Calculated properties

An O atom (bonded to 2 In, 1 Ga and 1 Zn; 2.87 Å from the defect) at an O vacancy holding one H (charge +1; as H on metal; the missing O was bonded to 2 In, 1 Ga and 1 Zn; nearest metals In at 2.0 Å, In at 2.1 Å, Ga at 2.7 Å, Zn at 2.9 Å and Zn at 3.0 Å) in amorphous In-Ga-Zn-O (In:Ga:Zn = 3:2:1) was studied in LAK on r²SCAN geometries (remark: such values missed their lab check; a learned potential made the glass), where its C_Q (e²qQ/h) of ¹⁷O equals -2.12 MHz.

Within DFT-HSE06, Ti_i in ordered GeSe0.75S0.25 [P-1, #2] (an ordered alloy) (remark: a lower state may be missing; less sure for a partly filled d or f shell; a charge may not be stable; this method missed its lab check) is found to have a (-/2-) double acceptor level above the valence band of 1.46 eV and a (-/2-) double acceptor level below the conduction band of 0.00 eV.

Within DFT-r2SCAN, Al replacing Co at the coincident-site interface formed by Si-terminated CoSi2(111) and Si-terminated 3C-SiC(111) (most stable site, one solute atom per 1.10 nm², matched at 9:13 surface cells, rotated by 13.9°, SiC strained by 1.5% and 1.5%) (remark: an idealized interface, with no sites tried inside the SiC) is found to have a solute-to-nearest-Si distance for the Al solute of 2.47 Å, a solute-to-nearest-C distance for the Al solute of 3.21 Å, a solute-to-nearest-Co distance for the Al solute of 3.25 Å, a Bader charge on the Al solute atom of 1.90 e and a volume of the Voronoi polyhedron around the Al solute of 15.1 Å3.

Within DFT-r2SCAN, migration of the Be interstitial in NbSi2 [P6222, #180] is found to have a μ(Be) at the transition state of 0 Bohr magnetons, a saddle-point relaxation volume of 10.8 Å3, a nearest beryllium-silicon distance at the transition state of 2.04 Å and a nearest beryllium-niobium distance at the transition state of 2.38 Å.

Within ωB97X-D3(BJ), the transition state for the gas-phase abstraction reaction GaF3 + SiCl3 → GaF2 + SiCl3F (doublet path) is found to have a magnitude of the imaginary wavenumber of 103 1/cm, a r_Ga–Si (extra reactant–reactant bond) of 2.59 Å, a Ga–Si Mayer BO (additional inter-reactant bond) of 0.41, a Σq_Hirshfeld (atoms of reactant 1) of -0.16 e and a net spin population on the first reactant fragment of 0.43.

Within DFT-PBEsol, the band of the Si-O stretch of OH bonded to Hf and Si (one mode per cell) at the reacting site after the step O-HfCl3* + H2O2 → O-HfCl2(OOH)* + HCl (earlier: HfCl4 binds at O-H and loses Cl as HCl) on α-cristobalite SiO2(101) with a single-silanol density of 4.9 nm⁻² (1.6 nm² cell) (remark: the product may have lower forms) is found to have a mean length of the bonds involved in the stretch of 1.688 Å.

The Ca_Ga-F_i complex in hexagonal GaN (charge -1, spin 1/2, about C1 symmetry) was studied in PBEsol on HSE06 geometries, where its net spin magnetization summed over all Ca sites equals 0.03 electrons, its net spin magnetization summed over all F sites equals 0.05 electrons, its net spin magnetization summed over all Ga sites equals 0.01 electrons and its net spin magnetization summed over all N sites equals 0.92 electrons.

Within RPBE//rev-vdW-DF2, Mo(CH2CHCH2)4* on CH2CHCH2-precovered Mo(110), 2.9 CH2CHCH2 nm⁻² (1.75 nm² cell) (remark: the same calculation in rev-vdW-DF2 missed its lab check on clean surfaces; the layer rearranges into a higher form than its reference, and a lower one may exist; the search may have missed a lower arrangement of the layer) is found to have an E_ads (negative if bound) of 1.20 eV.

Within DLPNO-CCSD(T)/CBS//B3LYP-D4 plus ωB97M-V/SMD solvation, the splitting of Si(OSiH3)(OH)2-OH (model cluster for SiO2) at its Si–O bond by aqueous HF with two etchant molecules taking part (3 further explicit waters, etchant at 1 mol/L, its parts already together, associative path) (remark: this method missed its lab check) is found to have a TS3 free energy vs. free reactants (H transfer with Si-O bond rupture, 25 °C) of 32.1 kJ mol⁻¹ and a Gibbs free energy of the product complex relative to the separated reactants at 25 °C of -2.9 kJ mol⁻¹.

Within rev-vdW-DF2, Co(CO)4* → Co(CO)3* + CO* on H-precovered, Si-terminated CoSi2(111) (8.1 H/nm²) (1.12 nm² cell) (remark: the layer has a lower arrangement that the search missed) is found to have a Co-C separation at the saddle point for the dissociating bond of 2.43 Å, a modulus of the imaginary harmonic frequency of the transition structure on a rigid slab of 63 1/cm, a net adsorbate charge at the transition state from Bader analysis of -0.60 e and a change in forward activation energy on including zero-point energy of -0.03 eV.

An H atom (neighbours Ga at 1.74 Å (which has 4 O), Ga at 1.78 Å (4 O); nearest O at 2.43 and 2.44 Å) at an O vacancy holding one H (charge +1; as H on metal; the missing O was bonded to 3 Ga; nearest metals Ga at 1.8 Å, Ga at 1.8 Å, Ga at 2.0 Å, Zn at 2.9 Å and Ga at 3.0 Å) in non-crystalline Ga-Zn oxide of metal composition Ga:Zn = 5:1 was studied in HSE06 on r²SCAN geometries (remark: such values missed their lab check, which had only other elements; a learned potential made the glass), where its ²H quadrupolar coupling constant (C_Q) equals 0.072 MHz and its asymmetry parameter η of the electric field gradient tensor equals 0.02.

Within harmonic transition-state theory on optB88-vdW//rev-vdW-DF2, the surface step Al(CH3)3* + ZrBr4* → Al(CH3)3Br* + ZrBr3* at the Al-terminated (110) facet of D0_23-type ZrAl3 (remark: the same calculation in rev-vdW-DF2 missed its lab check on barriers; close to its periodic image, so may depend on the cell's size) is found to have a log10 of the forward rate constant in site⁻¹ s⁻¹ at 200 °C and unit coverages of -2.8, a log10 of the forward rate constant in site⁻¹ s⁻¹ at 300 °C and unit coverages of 0.0, a log10 of the forward rate constant in site⁻¹ s⁻¹ at 400 °C and unit coverages of 2.0 and a base-10 logarithm of the per-site reverse rate constant in s⁻¹ at 300 °C and unit coverages of 5.1.

Within r²SCAN+rVV10//rev-vdW-DF2, the cyclo-CCH(O)CH2CH2CCHCH2CH2 adsorption structure on Rh(100) (remark: the same calculation in rev-vdW-DF2 missed its lab check; some starts fell apart, so it may be short-lived) is found to have a formation energy (gas-phase references: H2O, CH4, H2) of 7.05 eV.

Within HSE06 on r²SCAN geometries, an O atom (bonded to 1 In and 3 Zn; 3.57 Å from the defect) at an O vacancy with one H 2.4 Å away (charge -1; as H on metal; the missing O was bonded to 1 In, 1 Ga and 2 Zn; the metals nearest to the vacant site are Zn at 1.5 Å, Zn at 1.6 Å, In at 2.0 Å, Ga at 3.0 Å and Ga at 3.6 Å) in amorphous In-Ga-Zn oxide (In:Ga:Zn = 1:1:2) (remark: such values missed their lab check; a learned potential made the glass; it may ionize in a larger cell; metals trap two of the electrons, and in HSE06 such forms are almost never as stable as charge +1; includes a lasting rearrangement of the glass) is found to have a C_Q (e²qQ/h) of ¹⁷O of -1.48 MHz.

the reaction AlH(iPr-amd)* → AlH* + iPr-amd* on Al/Cu-terminated θ-CuAl2(101) (iPr-amd: N,N'-diisopropylacetamidinate) was studied in harmonic transition-state theory on optB88-vdW//rev-vdW-DF2 (remark: the same calculation in rev-vdW-DF2 missed its lab check on barriers), where its log₁₀ of the forward rate constant kf (s⁻¹) at 200 °C equals 3.4, its log₁₀ of the forward rate constant kf (s⁻¹) at 300 °C equals 4.9, its log₁₀ of the forward rate constant kf (s⁻¹) at 400 °C equals 5.9 and its base-10 logarithm of the per-site reverse rate constant in s⁻¹ at 300 °C and unit coverages equals 8.8.

the sublimation 1/2 Al2(C5H10N)2(Me)4(s) → AlC7H16N(g) (C5H10N has SMILES [NH-]C1CCCC1) (molecular crystal, space group P41212, 4 formula units per primitive cell) was studied in rev-vdW-DF2 (remark: this method missed its lab check on differences between like compounds; this functional's sublimation energies depend on the pseudopotentials), where its electronic sublimation energy (no vibrational corrections) equals 180.8 kJ mol⁻¹ and its ΔH_sub(298 K) equals 174.6 kJ mol⁻¹.